Simulation summary

crystal & space group & system & theory & remark & substitution energy [eV] \\
\hline
A15 AuTa3 & - & point defect Fe_Ta, on 1 of 24 sublattice sites & GGA-PBEsol & - & 0.41 \\
PtTe2 & P-3m1 & In substituting for Pt, 1 in 9 & HSE & doubtful: it relaxed to a cell whose proportions differ from the given one's by over 8% & 1.13 \\
B2CrIr5Sc2 & P4/mbm, No. 127 & point defect O_B, on 1 of 8 sublattice sites & r²SCAN & - & 2.05 \\
AsIn6NP4 & P3m1, No. 156 & point defect Sn_In (site 2 of 6), on 1 of 18 sublattice sites & vdW-DF3-opt2 & doubtful: it includes the strain energy of another functional's geometry & 0.53 \\